Computed values

clean (0001) surface of ruthenium, reaction [C2H5S]* + Ru(EtCp)2 → EtCp* + [C2H5S]Ru(EtCp) (Ru(EtCp)2 = bis(ethylcyclopentadienyl)ruthenium) at a full inhibitor layer of diethyl disulfide (bound by Et2S2 → 2 C2H5S*; 2.5 per nm²), 1.57 nm² cell, gas at 10 Pa by transition-state theory on optB88-vdW//r2SCAN+rVV10 (remark: not checked against measurements; from a constrained structure, not a true saddle; with estimated vibrations) -> common logarithm of the forward reaction rate coefficient (per second, from the adsorbed state) at 250 °C -22.7
tantalum(IV) carbide (space group Fm-3m, cubic), random substitution of carbon by oxygen, 5.8 per 100 lattice sites, or 12% of the C sites, atoms at rest, averaged over directions by LDA + Kubo-Greenwood on PBEsol geometries (remark: not checked against measurements) -> ρ0 48.1 μΩ·cm, ratio of residual resistivity ρ0 to defect content 8.3 μΩ cm per % of sites
As_S in free-standing monolayer 2H-WS2 by rev-vdW-DF2 (remark: a lower bound, as the guest's own compounds aren't counted; not checked against measurements) -> uncharged-defect formation energy (W-rich, μ_As from solid As) 1.03 eV, uncharged-defect formation energy (S-rich, μ_As from solid As) 2.27 eV
the reaction Ta(N(CH3)2)4(NH2)* + H* → Ta(N(CH3)2)3(NH2)* + HN(CH3)2* on N-terminated ε-TaN(10-11) by RPBE//rev-vdW-DF2 (remark: this method puts whole depositions too far uphill) -> reaction energy with each species adsorbed separately -1.82 eV
substrate-free HfO2 film 6 cation layers thick, cut parallel to the (010) plane of the antipolar Pbca crystal, indexed on a 10.0 × 5.2 × 5.0 Å cell, in-plane lattice relaxed, with areas as cut, bare by r2SCAN+rVV10 (remark: this method missed its lab check) -> interlayer relaxation between cation layers 1 and 2 relative to the bulk (numbered from the surface, averaged over both faces) -4.7 %, interlayer relaxation between cation layers 2 and 3 relative to the bulk (numbered from the surface, averaged over both faces) -0.1 %, interlayer relaxation between cation layers 3 and 4 relative to the bulk (numbered from the surface, averaged over both faces) -0.4 %
the gas-phase reaction NbF5 → NbF4 + F by ωB97M-V//PBE0-D3(BJ) (remark: not checked against measurements) -> BDE_298 509.4 kJ mol⁻¹, Gibbs energy change on reaction at 298 K and 1 bar 464 kJ mol⁻¹, Gibbs energy change on reaction at 500 K and 1 bar 433 kJ mol⁻¹, Gibbs energy change on reaction at 700 K and 1 bar 402 kJ mol⁻¹
elementary step *SiI3OC(CH3)(CHC(CH3)(O)) → *acac + *SiI3 over NiSi2(111) (Si-terminated), acac: acetylacetonate by rev-vdW-DF2 (remark: this method missed its lab check; a lower, chelated state may have been missed; only an estimate, as no saddle converged) -> activation energy from the adsorbed reactant 0.69 eV
α-quartz SiO2(0001) (9.7 geminal silanols per nm²) with adsorbed NH, coverage 0.70 per nm², intact by r2SCAN+rVV10 (remark: at best metastable, as a reacted form is lower in r2SCAN+rVV10) -> shortest bond from adsorbate N to surface Si 1.84 Å, shortest bond from adsorbate N to surface O 1.54 Å, shortest H-bond distance r(H···N), surface O-H donor 1.72 Å, largest change in N–H bond distance upon adsorption -0.019 Å
amorphous Si3N4 film surface with NH2 and NH site densities of 4.3 and 4.3 nm⁻², respectively, diethyl sulfide adsorbed, 1.16 nm² cell by transition-state theory on optB88-vdW//r2SCAN+rVV10 (remark: not checked against measurements; one patch of a glass that a learned potential made; the slab has a lower form) -> Arrhenius parameter Ea of molecular desorption at 250 °C 0.65 eV, decadic logarithm of the molecular desorption rate constant in s⁻¹ at 150 °C 8.4, decadic logarithm of the molecular desorption rate constant in s⁻¹ at 250 °C 10.0, decadic logarithm of the molecular desorption rate constant in s⁻¹ at 350 °C 11.0, decadic logarithm of the molecular desorption rate constant in s⁻¹ at 450 °C 11.6
gas-phase dissociation RhCp(C2H4)2 → Rh(C2H4)2 + Cp by ωB97M-V//ωB97X-D3(BJ) (remark: not checked against measurements) -> D_0 3.33 eV
ruthenium monoaluminide (space group Pm-3m, cubic), in tension along [211], other stresses relaxed by DFT-r2SCAN (remark: run without spin, though a magnetic state lies lower at the highest stress; past the first instability in r2SCAN) -> volume strain εV in tension at ε = 15% 7.1 %, volume strain εV in tension at ε = 17.5% 8.0 %, volume strain εV in tension at ε = 20% 9.0 %, volume strain εV in tension at ε = 22.5% 10.0 %, volume strain εV in tension at ε = 25% 10.9 %, volume strain εV in tension at ε = 27.5% 11.7 %
M-phase (P21/c) ZrO2 (001) film with 6 layers of metal ions and vacuum on both sides, with 1 H2O taken up on each face per 27 Å² cell by r2SCAN+rVV10 (remark: not checked against measurements) -> cation layer 1–2 spacing (surface layer = 1, avg. of both sides) 2.637 Å, cation layer 2–3 spacing (surface layer = 1, avg. of both sides) 2.628 Å, cation layer 3–4 spacing (surface layer = 1, avg. of both sides) 2.631 Å